{"formula": "RhAsSe3", "sg": "R-3", "xc": "HSE06 hybrid DFT", "computed bandgap [eV]": 0.18}
{"formula": "NaMoH5", "sg": "P4/nmm", "xc": "DFT (PBE)", "V/N [Å³ per atom]": 7.9}
{"formula": "Ag₂Fe₄Se₂S₅", "sg": "C2", "xc": "r2SCAN meta-GGA", "energy of the lowest non-ferromagnetic order relative to the ferromagnetic state [meV per magnetic atom]": -485}
{"formula": "EuPdPb", "sg": "Pnma", "xc": "DFT (PBE)", "formation enthalpy [eV per atom]": -0.65}